DFT results

Formula; Space group; Method; Optical dielectric constant (real part, 633 nm); Imaginary relative permittivity (2nk) at 633 nm
La2PdAl4Ge2; I4/mmm; r²SCAN; 5.8; 15